Computed values

Calculations on tetragonal KNaNdNbO5 in P4/nmm (300 K) with DFT-r2SCAN yield a κph of 2.8 W/(m·K), an isotope-pure lattice thermal conductivity (LTC) of 2.9 W/(m·K), a phonon thermal conductivity κph in grains of size 100 nm of 2.1 W/(m·K), a lattice thermal diffusivity of 1.3 mm²/s, an isochoric heat capacity Cv of 2.23 MJ/(m³ K) and a heat-capacity-weighted anharmonic phonon linewidth as a percentage of frequency of 4.3.
Calculations on beta-magnesium diphosphate in C2/m with DFT-r2SCAN (remark: has imaginary modes) yield a min. phonon freq. (imag. as negative) of -28 cm-1, a frequency of the highest phonon mode of 1244 cm-1 and a highest long-wavelength LO phonon frequency ωLO of 1244 cm-1.